Simulation summary

Within RPBE//rev-vdW-DF2, CH₂C(C)CH₂(ads) → CH₂C(C)CH(ads) + H(ads) on Al-terminated D023-ZrAl₃(110) (remark: not checked against measurements) is found to have a reaction energy for separately adsorbed reactants and products of 0.15 eV.
Within rev-vdW-DF2//r2SCAN+rVV10, the reaction O-H* + O-Sn(OH)3* → (O)2Sn(OH)2* + H2O (condensation; following O-H* + SnCl4 → O-SnCl3* + HCl and then O-SnCl3* + H2O → O-SnCl2(OH)* + HCl and then O-SnCl2(OH)* + H2O → O-SnCl(OH)2* + HCl and then O-SnCl(OH)2* + H2O → O-Sn(OH)3* + HCl; the grafted Sn is bonded to one O and one OH of the surface) on amorphous SiO2 with 4.1 OH per nm² (1.45 nm² cell) (remark: not checked against measurements; one patch of a glass that a learned potential made) is found to have an energy of reaction including desorption of the gaseous product of 0.41 eV, a ΔEr to the adsorbed state, before desorption of -0.36 eV and a volatile by-product desorption energy of 0.78 eV.
Within rev-vdW-DF2, the CH₃OH + F → CH₃O + HF reaction with all species adsorbed on Pt(111) (remark: not checked against measurements) is found to have a reaction energy for separately adsorbed reactants and products of 0.01 eV.
Within r2SCAN+rVV10, the reaction Ge-Se + HF → Ge-F + H-Se of one molecule with one Ge-Se bond in vitreous GeSe₂ (site selected for a low-lying product state, Ge–Se distance 2.4 Å, first shell of 4 Se for the attacked Ge and 2 Ge for the leaving Se, Ge–Se–Ge = 79°) (remark: this method missed its lab check on reaction energies; a learned potential made the glass) is found to have a reaction energy relative to the gas-phase molecule and the pristine glass (negative = exothermic) of -0.30 eV.
the reaction SiI3* → SiI2* + I* on Si-terminated hexagonal MoSi2(10-11) was studied in r2SCAN+rVV10//rev-vdW-DF2 (remark: not checked against measurements; the surface itself rearranges; an adsorbate has partly split), where its reaction energy for separately adsorbed reactants and products equals -0.84 eV.
cleavage of Si₃H₈* into SiH₃SiH₂SiH₂* and H* on NiSi(111) with Ni/Si termination and 1.9 preadsorbed EtCp per nm² (slab cell with a surface area of 1.54 nm²) was studied in RPBE//rev-vdW-DF2 (remark: not checked against measurements), where its reaction energy for separately adsorbed reactants and products equals -1.46 eV.
Within r2SCAN+rVV10, the etch step (*Ge)(*GeH)2GeH + Br(g) → (*Ge)(*GeH)2Ge• + HBr(g) (Br• taking H) on H-Ge(110) surface with each top Ge atom singly terminated (A_cell = 1.36 nm²) (remark: not checked against measurements; other bonds change too; without the halogen atom's spin-orbit coupling) is found to have an E_rxn (non-interacting products minus non-interacting reactants) of -0.85 eV and an E(adsorbed products) − E(separated reactants) of -1.14 eV.
the decomposition of surface-bound H₂O to surface-bound OH and H on Ru(0001) with 5.9 coadsorbed C₂H₅ per nm² (slab cell with a surface area of 1.02 nm²) was studied in RPBE//rev-vdW-DF2 (remark: not checked against measurements), where its reaction energy for separately adsorbed reactants and products equals 0.10 eV.